{"formula": "In1 Pd3", "sg": "No. 221", "xc": "optB88-vdW", "density of states within about 0.4 eV of the Fermi energy [states/eV per atom]": 0.751}
{"formula": "double perovskite MgLa₂GeO₆", "case": "neutral Mg antisite on the La site (Mg_La), vs. pure elements, 30 atoms/cell", "xc": "r²SCAN", "formation energy [eV]": 5.93}
{"formula": "ordered Hf₀.₅Ti₀.₅WO₄", "sg": "No. 44", "xc": "GGA-PBEsol", "remark": "without LO-TO splitting", "top zone-centre optical mode [cm⁻¹]": 751}
{"formula": "Fe3 Ru1 Ta2", "sg": "No. 194", "xc": "HSE12", "density of states within about 0.4 eV of the Fermi energy [states/eV per atom]": 0.439, "spin polarization near the Fermi level [%]": 35.93, "max. atomic spin moment ms [μ_B]": 3.285}
{"formula": "Fe1 Ga1 V2", "sg": "No. 40", "case": "neutral missing vanadium atom (Va_V) (site 2 of 2), vs. pure elements, 32 atoms/cell", "xc": "SOGGA11", "remark": "doubtful: it includes the strain energy of another functional's geometry", "formation energy [eV]": 1.81}
{"formula": "Ni1 Pt1 Ta4", "sg": "No. 124", "case": "(101) surface, 5.9 Å thick", "xc": "BEEF-vdW", "remark": "doubtful: it includes the strain energy of another functional's geometry", "surface energy γ [J m-2]": 2.64}
{"formula": "Ca1 Cu1 Mg1", "sg": "No. 157", "case": "neutral Ca self-interstitial (Caᵢ), vs. pure elements, 27 atoms/cell", "xc": "GGA-PBEsol", "remark": "doubtful: a label or description may not fit the structure that was computed", "formation energy [eV]": 2.21}
{"formula": "Hf5Al11", "sg": "P4mm", "xc": "HSE", "density of states within about 0.4 eV of the Fermi energy [states/eV per atom]": 0.297}